DFT (r2SCAN) gives CaTi2O4-type magnesium aluminate an energy relative to the Fd-3m structure of 96.15 meV/atom.